DFT results

Formula	System	Functional	Remark	ΔE_seg (bulk Mo substitutional reference, negative = exothermic segregation) [eV]
Ru at the Σ9 (221)[1-10] symmetric tilt grain boundary in bcc Mo	substituting on the most open Mo site, one solute atom per 0.89 nm²	r2SCAN	this method missed its lab check	-0.30